Within PET-OMat-S (machine-learned potential), Ca2Ir2InSn3 (010) (space group Cm) (t_film = 10.8 Å) is found to have a surface energy γ of 0.96 J/m².
Within HSE06+D3(BJ), aluminum at the arsenic position in Sb2AsS2 (space group C2/m) (substitution level 1/6) is found to have a substitutional energy of 0.64 eV.
Chlorine at the tellurium position in PbTe (space group Cmcm) (substitution level 1/16) was studied in r²SCAN (remark: doubtful: it includes the strain energy of another functional's geometry), where its substitutional energy equals -0.39 eV.
Hf5Fe4Zn (space group P4/mmm) was studied in r²SCAN, where its mean atomic volume equals 15.7 Å³/atom.
Within HSE12s, hafnium at the ruthenium position in B2 TiRu (space group Pm-3m) (substitution level 1/16) is found to have a DOS near E_F (about ±0.4 eV) of 0.364 states/eV per atom.
Se substituting for S (site 1 of 3) in SrPS3 (space group P21/c) (1 in 24) was studied in HSE, where its lattice parameter a equals 6.782 Å, its lattice parameter b equals 7.661 Å, its c lattice constant equals 11.48 Å, its mean nearest-neighbor distance d_NN of the dopant site equals 2.182 Å and its volume change per atom equals 0.731 %.
Within HSE12, the (110) surface of Cu2HgGeSe2Te2 (space group Fmm2) (14.9 Å film) (remark: doubtful) is found to have a computed lowest direct bandgap of 0.759 eV.
A neutral scandium-on-indium antisite in Sc3Ru2In3 (space group P31m) (24-atom supercell, referenced to the pure elements) was studied in r2SCAN+D3(BJ)+SOC (remark: doubtful: it includes the strain energy of another functional's geometry), where its formation energy E_f equals -0.05 eV.